{"compound": "Nb5WC3N3", "space_group": "P3m1, no. 156", "method": "r2SCAN meta-GGA", "lattice constant a [Å]": 2.979, "lattice constant c [Å]": 17.21, "density [g/cm³]": 9.118, "mean distance to the nearest neighbour [Å]": 2.209}
{"compound": "layered hexagonal MgMoN2", "method": "optB88-vdW", "mean electron effective mass [electron masses]": 0.61}
{"compound": "C8H4P2", "space_group": "P21/c, no. 14", "method": "rVV10", "remark": "doubtful: it relaxed to a cell whose proportions differ from the given one's by over 8%", "volume [Å³ per atom]": 13.9}
{"compound": "ordered Cd0.2Hg0.8S", "space_group": "I-4, no. 82", "method": "PET-OMAD-S (machine-learned potential)", "volume [Å³ per atom]": 25.2}
{"compound": "calcium ferrite-type CaAl2O4", "space_group": "Pnma, no. 62", "system": "4 GPa", "method": "EV93", "mean electron effective mass [electron masses]": 0.92}
{"compound": "LaLiCdAs2", "space_group": "P3m1", "method": "DFT (PBEsol)", "volume [Å³ per atom]": 23.3}
{"compound": "Fe5Si7", "space_group": "I4mm, no. 107", "system": "-3% (001) biaxial strain, out-of-plane dimension fixed", "method": "r²SCAN-L", "density of states within about 0.4 eV of the Fermi level [states/eV per atom]": 0.709, "spin polarisation near the Fermi level [%]": -24.56, "largest spin moment on one atom [μB]": 0.508}
{"compound": "Sc3S4", "space_group": "Cmmm", "method": "PET-MAD-S 1.6 (machine-learned potential)", "formation energy [eV per atom]": -2.24}
{"compound": "V2Mn3CoPb2", "space_group": "R3m", "method": "HSE06 hybrid DFT", "remark": "doubtful", "calculated band gap [eV]": 0.62}
{"compound": "Sm2Au2In", "space_group": "Cmmm, no. 65", "method": "MACE-MPA-0 (machine-learned potential)", "bulk modulus [GPa]": 64}
{"compound": "KYNb2O6", "space_group": "I-42m, no. 121", "method": "DFT-LDA", "density of states within about 0.2 eV of the Fermi level [states/eV per atom]": 0.366}
{"compound": "TiRhCoGa", "space_group": "F-43m", "method": "DFT (PBEsol)", "formation energy [eV per atom]": -0.69}
{"compound": "La2Al2Ge", "space_group": "Cmcm, no. 63", "method": "r2SCAN meta-GGA", "lattice constant a [Å]": 4.162, "lattice constant b [Å]": 26.99, "lattice constant c [Å]": 4.600, "density [g/cm³]": 5.198, "mean distance to the nearest neighbour [Å]": 2.848}
{"compound": "NaTi2O4", "space_group": "Imm2, no. 44", "method": "DFT (PBEsol)", "calculated band gap [eV]": 0.00}
{"compound": "RbZn4P3", "space_group": "R-3m", "method": "MACE-MPA-0 (machine-learned potential)", "remark": "without LO-TO splitting", "highest zone-center phonon frequency [cm⁻¹]": 314}
{"compound": "MgYAu2", "space_group": "P4/mmm, no. 123", "method": "DFT (PBEsol)", "density of states within about 0.2 eV of the Fermi level [states/eV per atom]": 0.479, "mean Fermi velocity [10⁵ m/s]": 7.013, "shear modulus (Hill average) [GPa]": 32.50, "Young's modulus (Hill average) [GPa]": 86.90, "energy relative to the P63/mmc structure [meV/atom]": 54.89, "Poisson's ratio (Hill average)": 0.337}
{"compound": "Cu2CdSiS2Te2", "space_group": "C2", "method": "LAK", "mean electron effective mass [electron masses]": 0.18}
{"compound": "C4O6", "space_group": "P21/c, no. 14", "method": "r²SCAN+D3(BJ)", "remark": "doubtful", "hole mass (harmonic mean over directions) [m_e]": 5.020}
{"compound": "YAg2Ga2", "space_group": "I4/mmm", "method": "SCAN+rVV10", "calculated band gap [eV]": 0.00}
{"compound": "Pt2CoPdNi4Si4", "space_group": "Amm2, no. 38", "system": "-1% isotropic strain within the (001) plane", "method": "r2SCAN meta-GGA", "volume [Å³ per atom]": 12.1}
{"compound": "La6CuAgAl6Si4", "space_group": "P-62m, no. 189", "method": "r2SCAN meta-GGA", "density [g/cm³]": 5.257, "mean distance to the nearest neighbour [Å]": 2.852, "lattice constant a [Å]": 7.249, "lattice constant c [Å]": 8.878, "mean distance from the Ag site to its 9 nearest neighbours [Å]": 2.884}
{"compound": "CaLaInSn", "space_group": "Amm2, no. 38", "method": "DFT (PBEsol)", "bulk modulus [GPa]": 49}
{"compound": "NbCoSe2", "space_group": "P-4m2, no. 115", "system": "+2.4% isotropic strain within the (001) plane", "method": "r²SCAN+rVV10", "net magnetic moment [μB per atom]": 0.15}
{"compound": "ZrTiS6", "space_group": "P-1", "method": "DFT-LDA", "hole mass (harmonic mean over directions) [m_e]": 0.733}